Simulation summary

Formula	Space group	System	Method	Remark	Surface energy [J/m2]	experimental value
Cd2SnSiAs4	I-4	(100) surface, 12.0 Å film	PET-OMat-S (machine-learned potential)	-	0.5	-
RhNiAl$_2$	Fm$\bar{3}$m	(110) slab, 4.1 Å thin film	HSE03+SOC	doubtful: it includes the strain energy of another functional's geometry	1.8	-
SrYGa$_4$	I$\bar{4}$m2	(100) slab, 6.3 Å thin film	r²SCAN	-	1.1	-
TiNb	Pm$\bar{3}$m	(110) slab, 4.6 Å thin film	MS0	doubtful: it includes the strain energy of another functional's geometry	2.0	-
BaCaO2	Pnma, #62	(010) face, thickness t = 3.7 Å	GGA-PBEsol	-	0.5	-
HfCoSi$_3$	Cmmm	(010) slab, 10.2 Å thin film	PET-OMat-S (machine-learned potential)	-	1.8	-
fluorite CaF$_2$	-	(311) slab, 16.3 Å thin film	r²SCAN	-	1.1	CaF2 (fluorite, Fm-3m): surface energy = 0.45 J/m² (controlled cleavage)
Ti$_3$Ru$_2$Pt	P4/mmm	(101) slab, 11.7 Å thin film	DFT-LDA	doubtful: it includes the strain energy of another functional's geometry	2.9	-
SmTl	Pm$\bar{3}$m	(110) slab, 11.0 Å thin film	GGA-PBEsol	-	0.7	-
MgZn$_4$S$_4$Se	Imm2	(100) slab, 3.9 Å thin film	r2SCAN+SOC	doubtful: it includes the strain energy of another functional's geometry	0.4	-
Y$_2$RhAl$_4$Ge$_2$	I4/mmm	(001) slab, 9.8 Å thin film	r2SCAN+rVV10	-	1.2	-
RbVCl$_6$	C2/m	(010) slab, 10.3 Å thin film	r²SCAN	-	0.1	-
TiNb$_3$CN$_3$	R3m	(11$\bar{2}$0) slab, 7.7 Å thin film	r2SCAN+SOC	doubtful: it includes the strain energy of another functional's geometry	2.6	-
CaTl$_3$	Pm$\bar{3}$m	(311) slab, 8.6 Å thin film	mBEEF	doubtful: it includes the strain energy of another functional's geometry	0.4	-
anticotunnite Li$_2$S	-	(010) slab, 9.4 Å thin film	rSCAN	doubtful: it includes the strain energy of another functional's geometry	0.6	-
CrRu2	C2/m	(001) surface, 12.0 Å film	PET-OMat-S (machine-learned potential)	-	2.9	-